Calculated properties

| Formula | Symmetry | System | Method | Remark | Result | measured |
|---|---|---|---|---|---|---|
| Ti3Fe5RuSi2Ge | Cm | - | DFT-HSE06 | - | D_calc 7.740 g cm⁻³; mean NN distance 2.437 Å; lattice constant a 13.40 Å; unit-cell edge length b 4.038 Å; cell length c 5.721 Å; conventional-cell β 115.2 ° | - |
| Mg4Zn3 | P63/m | (0001) surface, 11.5 Å film | optPBE-vdW | - | density of electronic states g(E) within roughly 0.2 eV on either side of the Fermi level 0.416 states/eV per atom | - |
| CdSnZn2Te4 | C2/m | (100) surface, 20.5 Å film | DFT-PBEsol | - | density of electronic states g(E) within roughly 0.2 eV on either side of the Fermi level 0.148 states/eV per atom | - |
| Cd2Zn3S2Te3 | R3m | neutral vacant S site (Va_S) (next to 1 Cd and 3 Zn), 30-atom simulation cell, with respect to the elemental phases | PET-OMAD-S (machine-learned potential) | - | ΔE_f 2.5 eV | - |
| Hg2Zn2STe3 | Cm | neutral Zn on the Hg site (Zn_Hg) (next to 2 S and 2 Te), cell size N_atoms = 32 | DFT-r2SCAN | - | average outward displacement of the defect's nearest neighbors -0.167 Å; largest host-atom relaxation distance 0.177 Å | - |
| BaMg11Zn | C2/m | - | DFT-HSE06 | - | density of electronic states g(E) within roughly 0.4 eV on either side of the Fermi level 0.390 states/eV per atom | - |
| Ag2Zn5Al | I4/mmm | - | DFT-r2SCAN | - | density of electronic states g(E) within roughly 0.4 eV on either side of the Fermi level 0.276 states/eV per atom | - |
| PdSn2 | Fm-3m | neutral Pd vacancy, 24-atom cell | DFT-PBEsol | doubtful | density of electronic states g(E) within roughly 0.4 eV on either side of the Fermi level 0.397 states/eV per atom | - |
| As2O3 | C2 | - | rev-vdW-DF2 | - | computed band gap 3.5 eV | As2O3 (phase not stated): band gap 4.0 eV |
| SrY4Rh5 | P4/mmm | - | DFT-PBEsol | - | V/N 20 Å³/atom | - |
| PtPd3P | C2/m | substitutional Zn on the Pt site (Zn_Pt), 1 in every 6 substituted | DFT-HSE06 | - | density of electronic states g(E) within roughly 0.4 eV on either side of the Fermi level 0.280 states/eV per atom | - |
| Ti2Ir | I4/mmm | neutral Ir vacancy, 27-atom cell | DFT-r2SCAN | - | average outward displacement of the defect's nearest neighbors -0.071 Å; largest host-atom relaxation distance 0.072 Å | - |